DFT-HSE06 gives rhombohedral In2YNaI6 (R3, rhombohedral) a calculated smallest direct gap of 3.580 eV and a hole effective mass (harmonic mean over directions) of 1.592 mₑ. DFT-PBEsol gives Sn4Cd2S3Te3 (Pm) (on the lattice of Sn4Ge2S3Te3) a calculated band-gap energy of 0.00 eV. DFT-PBEsol predicts that orthorhombic MnHf4 (Ibam, orthorhombic) (under biaxial strain of +0.5% in the (001) plane) has a maximum distance from Hf to its first-shell neighbors of 3.471 Å and an ε_⊥ (normal to the (001) plane) of -0.605 %. TM predicts that monoclinic FeV10 (C2/m, monoclinic) has a mean atomic volume of 12.9 Å^3/atom.